DFT results

compound	system	method	remark	segregation energy at the most stable site, relative to the most stable site in bulk Ru (negative = bound) [eV]
Mo solute at the (10-12)[1-210] STGB in hcp Ru	boundary loaded with 1.46 solute atoms per nm²	PBEsol	the same calculation in r2SCAN missed its lab check	-0.28